First-principles data

Crystal; Case; Theory; Remark; log10 of the net turnover frequency in s⁻¹ at 150 °C, neglecting competing reactions; log10 of the net turnover frequency in s⁻¹ at 250 °C, neglecting competing reactions; log10 of the net turnover frequency in s⁻¹ at 350 °C, neglecting competing reactions; log10 of the net turnover frequency in s⁻¹ at 450 °C, neglecting competing reactions
SiO2(101) (α-cristobalite, 4.9 Si-H/nm²); reaction Si-H* + SiMe3(NMe2) → Si-NMe2* + SiHMe3 (SiMe3(NMe2) = (dimethylamino)trimethylsilane), 1.63 nm² cell, gas at 10 Pa; transition-state theory on rev-vdW-DF2//r2SCAN+rVV10; this method missed its lab check on sticking probabilities; -16.9; -14.3; -12.4; -11.1